DFT results

With r2SCAN meta-GGA, we obtain for Ca3PbSn2O9 (calcium lead tin oxide) [P-3m1] an electron effective mass of 0.19 m_e.
Calculations on Rb4O8ICl3 [Imm2] (+1% uniaxial strain along [010]) with DFT (PBEsol) yield a volume of 20.3 Å³/atom.
With DFT-LDA, we obtain for 1T-VTe2 [P-3m1] (+1% uniaxial strain along [0001]) a magnetic moment of 0.16 μB/atom.
With HSE06 hybrid DFT, we obtain for thoreaulite (Ta2SnO6) (biaxial ε_∥ = -3%, (010) plane) a theoretical smallest direct gap of 2.987 eV, a hole mass (harmonic mean over directions) of 0.989 m_e, an energy relative to the unstrained cell of 16.04 meV/atom and a mean in-plane stress, positive in tension of -6.732 GPa.